{"compound": "Hf-doped rocksalt AlN with Hf on 18.8% of cation sites and charge-compensating cation vacancies on 6.25%", "system": "stress-free, one quasi-random Al36Hf9N48 cell", "method": "r2SCAN", "remark": "the same calculation in HSE06 missed its lab check", "theoretical band gap (counting any defect levels) [eV]": 2.32}
{"compound": "HfO2", "space_group": "Pca21", "system": "vacancy of Hf, net spin 0 μB at charge -2 and 1 μB at charge -3, in a metastable form at charge -2", "method": "HISS", "remark": "a lower electronic state was found; one charge is never the lowest (negative U); one vibration describes it poorly; such values missed their lab check", "Huang Rhys factor (charge -2, from the geometry of charge -3)": 78, "effective phonon energy (charge -2, along the -2/-3 configuration coordinate) [meV]": 37, "Huang Rhys factor (charge -3, from the geometry of charge -2)": 200, "effective phonon energy (charge -3, along the -2/-3 configuration coordinate) [meV]": 25}
{"compound": "bare TiN(100) surface", "system": "ordered monolayer of the thiol C10H5F17S (R-SH → RS* + ½ H2, R = 1H,1H,2H,2H-perfluorodecyl), 3.2 molecules per nm², 2 per cell", "method": "BEEF-vdW on rev-vdW-DF2 geometries", "remark": "this kind of calculation missed its lab check; such changes were mostly too negative", "change in work function on coating [eV]": 1.68}
{"compound": "pristine monoclinic ZrO₂(1̄11)", "system": "surface O atom (bonded to 2 Zr, and to Si of the adsorbate; 0.1 Å above the adsorbate-free surface's top heavy atom) beside reacted trisilylamine (split into SiH3 (on O) and H6NSi2 (on Zr)), coverage 0.75 per nm²", "method": "r²SCAN ΔSCF on r²SCAN+rVV10 geometries", "remark": "its lab check passed, but had no case like this; other products may be lower", "core-level O 1s binding energy (from the vacuum level of the adsorbate-free surface, calibrated to one measured line) [eV]": 536.29, "core-level O 1s binding-energy shift (relative to the substrate's own line) [eV]": 1.14, "initial-state part of the O 1s shift (relative to the substrate's own line) [eV]": 0.33, "final-state (screening) part of the O 1s shift (relative to the substrate's own line) [eV]": 0.81}
{"compound": "β-Si₃N₄(0001) (6.0 NH₂/nm², 6.0 NH/nm²)", "system": "C atom (in C4H15HfN4; bonded to 3 H and N; one of 4 alike) of the adsorbed product of the step N-Hf(NMe2)3* + N2H4 → N-Hf(NMe2)2(NHNH2)* + HNMe2 (earlier: Hf(NMe2)4 binds at N-H and loses NMe2 as HNMe2), coverage 0.67 per nm²", "method": "PBEsol ΔSCF on r²SCAN+rVV10 geometries", "remark": "its lab check passed, but had no case like this; the product may have lower forms", "core-level C 1s binding energy (from the vacuum level of the adsorbate-free surface, calibrated to one measured line) [eV]": 289.22}
{"compound": "hexagonal vanadium nitride", "space_group": "P6̄m2", "system": "hydrogen trapped by the vanadium vacancy, H next to 1 N", "method": "r2SCAN", "Bader charge of H [e]": 0.43, "Bader volume of H [Å³]": 2.2}
{"compound": "substitutional Br on one Al site 5.8 Å below the Al-terminated RuAl(100) surface", "method": "r²SCAN+rVV10 on rescaled rev-vdW-DF2 geometries", "remark": "the same calculation in rev-vdW-DF2 missed its lab check on pure metals", "substitution energy (Br taken from gaseous HBr minus ½ H2, Al returned to solid Al) [eV]": 4.76}
{"compound": "amorphous In-Ga-Zn oxide (In:Ga:Zn = 2:2:1)", "system": "H atom (of a hydroxyl; nearest O at 0.971 and 2.17 Å; its O has Zn at 1.99 Å (which has 4 O), In at 2.16 Å (6 O), In at 2.51 Å (6 O)) at interstitial H (charge +1; as a hydroxyl; nearest metals Zn at 2.3 Å, In at 2.5 Å, Zn at 2.6 Å, In at 2.6 Å and In at 2.8 Å)", "method": "HSE06 on r²SCAN geometries", "remark": "such values missed their lab check, which had only other elements; a learned potential made the glass", "quadrupole coupling C_Q of ²H [MHz]": 0.280, "field-gradient asymmetry η": 0.06}
{"compound": "few-layer MoS₂ (5 layers, AbA BaB AcA BaB AbA stacking order)", "system": "sites lettered from the bottom, anions in capitals", "method": "HSE06 on r²SCAN+rVV10 geometries", "remark": "not checked against measurements", "valence band maximum relative to the vacuum above (at Γ) [eV]": -5.735, "share of the valence band maximum on layer 1 from the bottom [%]": 4, "share of the valence band maximum on layer 2 from the bottom [%]": 24, "share of the valence band maximum on layer 3 from the bottom [%]": 44, "share of the valence band maximum on layer 4 from the bottom [%]": 24, "share of the valence band maximum on layer 5 from the bottom [%]": 4}
{"compound": "N3≡Ga• dangling bond near the Si₃N₄/GaN polar-face interfaces", "system": "0.6 Å into the GaN from interface 1, the Ga face, (0001), of GaN against Si3N4, Fermi level at the VBM of GaN, against H2 molecules", "method": "HSE06", "remark": "one site in one model; not checked against measurements", "formation energy from the H-passivated site (charge +1) [eV]": -1.43, "formation energy from the H-passivated site (charge 0) [eV]": 1.22}
{"compound": "cubic yttrium oxide", "system": "Si_{Y}-V_{O}, in its lowest form at each charge", "method": "DD-r²SCAN", "remark": "not checked against measurements", "transition level above valence band (+3/+2) [eV]": 3.97, "pressure coefficient of the transition level's height above the valence band (+3/+2) [meV/GPa]": -22, "pressure coefficient of the transition level's depth below the conduction band (+3/+2) [meV/GPa]": 51}
{"compound": "the gas-phase dissociation In(allyl)Me2⁻ (rearranged) → InMe2⁻ + allyl", "method": "ωB97M-V//ωB97X-D3(BJ)", "remark": "not checked against measurements", "dissociation energy at 0 K [eV]": 1.32}
{"compound": "diamond (carbon)", "system": "point defect Cᵢ, in its lowest form at each charge", "method": "DD-r²SCAN", "remark": "the spin is unsure", "lowest principal value of the elastic dipole (positive if it expands the crystal) (charge 0) [eV]": 16.4, "middle principal value of the elastic dipole (positive if it expands the crystal) (charge 0) [eV]": 16.4, "highest principal value of the elastic dipole (positive if it expands the crystal) (charge 0) [eV]": 60.9}
{"compound": "sphalerite zinc telluride", "system": "point defect Niᵢ, with the pure elements as reservoirs", "method": "HSE06", "remark": "a lower state may be missing; a hybrid suits this metal reservoir poorly; not checked against measurements", "formation energy with Fermi level in mid gap [eV]": 1.47, "most stable charge with Fermi level in mid gap [e]": 1, "formation energy with Fermi level at valence band top (charge +1) [eV]": 0.31, "formation energy with Fermi level at valence band top (charge 0) [eV]": 1.50}
{"compound": "wz-GaN with a cation-site Y concentration of 16.7%", "system": "(0001) film at -3% biaxial strain, one quasi-random Ga40Y8N48 cell", "method": "r²SCAN+rVV10", "remark": "not checked against measurements", "longitudinal sound speed along c at open circuit [km/s]": 7.53}
{"compound": "Si(CH₃)₃(OC(CH₃)(CHC(CH₃)(O))) adsorbed on the Ir(111) surface", "method": "rev-vdW-DF2", "shortest bond from adsorbate O to surface Ir [Å]": 2.12, "shortest bond from adsorbate C to surface Ir [Å]": 2.12, "longest C-C bond length within the adsorbate [Å]": 1.54, "longest C-O bond length within the adsorbate [Å]": 1.47, "O-Si bond length within the adsorbate [Å]": 1.73, "longest Si-C bond length within the adsorbate [Å]": 1.88}
{"compound": "cubic rhodium", "space_group": "Fm3̄m", "system": "diffusion of Rh-site Mo via Rh vacancies, path: the lowest for long-range travel", "method": "PBEsol", "remark": "this method missed its lab check", "lowest principal value of the saddle's elastic dipole less the ground state's orientation average (positive if it expands the crystal) [eV]": 0.0, "middle principal value of the saddle's elastic dipole less the ground state's orientation average (positive if it expands the crystal) [eV]": 0.2, "highest principal value of the saddle's elastic dipole less the ground state's orientation average (positive if it expands the crystal) [eV]": 11.0}
{"compound": "gaseous RhOF2", "system": "name: difluorooxorhodium", "method": "ωB97M-V//ωB97X-D3(BJ)", "ground-state spin multiplicity": 2}
{"compound": "amorphous InGaZnO_x (In/Ga/Zn molar ratio 4/1/1)", "system": "In atom (neighbours O at 2.11, 2.11, 2.12, 2.14 and 2.22 Å; nearest metal In at 3.25 Å; 2.69 Å from the defect) at interstitial H (charge 0; as H on metal; nearest metals Zn at 1.7 Å, In at 2.5 Å, In at 2.7 Å, Zn at 2.9 Å and In at 3.1 Å)", "method": "LAK on r²SCAN geometries", "remark": "a learned potential made the glass; the structure isn't a minimum in HSE06; this form is never the stable one in HSE06", "net s spin on the atom (in its PAW sphere) [electrons]": -0.003, "net p spin on the atom (in its PAW sphere) [electrons]": -0.004, "net d spin on the atom (in its PAW sphere) [electrons]": -0.001}
{"compound": "Ca-doped polar orthorhombic Hf₀.₅Zr₀.₅O₂ (Pca2₁) with Ca on 6.25% of cation sites and charge-compensating vacancies on 3.12% of O sites", "system": "(111) film at -2% biaxial strain, one quasi-random Hf15Zr15Ca2O62 cell", "method": "r2SCAN", "remark": "not checked against measurements", "mean static permittivity (at fixed strain)": 23.3, "static permittivity normal to the film (at fixed strain)": 25.5, "mean optical permittivity": 4.74, "static permittivity along the long axis a (at fixed strain)": 19.9, "static permittivity along b (at fixed strain)": 22.7, "static permittivity along the polar axis c (at fixed strain)": 27.2}
{"compound": "Pb (single atom) / free-standing pristine 1L 1T-HfS₂", "system": "at the transition state for passing through", "method": "r²SCAN+rVV10", "distance from the sheet's mid-plane [Å]": 1.22, "Bader charge of Pb [e]": 0.35, "Hirshfeld moment of Pb [μB]": 0.00, "net spin moment [μB]": 0, "shortest Pb-S distance [Å]": 2.60, "shortest Pb-Hf distance [Å]": 2.81}
{"compound": "O-deficient site (V_O) with 2 H added, close to the a-Al₂O₃/a-In₃GaZn₂O₈ interface", "system": "0.4 Å into the amorphous In3GaZn2O8 from interface 1", "method": "TASK", "remark": "one site in one model; the glass itself may hold the carrier; the passivant doesn't stay bonded at the defect; the same calculation in HSE06 missed its lab check", "transition level above valence band of amorphous In3GaZn2O8 (+4/+2) [eV]": 1.18}
{"compound": "CuAu-I ordered In₀.₅Ga₀.₅As", "system": "Si_{Ga}-Hᵢ, In and Ga in alternate (001) planes (the real alloy is mostly random), charge 0, Cs symmetry, local vibrational mode: the 3rd highest of 5, a bend or wag of H across its bond to Si", "method": "RPBE at r²SCAN's lattice", "harmonic wavenumber (64-site cell, one k-point) [cm-1]": 787}
{"compound": "O-doped wurtzite Al₀.₇₅Sc₀.₂₅N with O on 12.5% of anion sites and charge-compensating vacancies on 4.17% of cation sites", "system": "stress-free, one quasi-random Al34Sc12N42O6 cell", "method": "LDA", "remark": "the same calculation in r2SCAN+rVV10 missed its lab check", "optical permittivity perpendicular to c": 4.88, "optical permittivity along c": 5.06}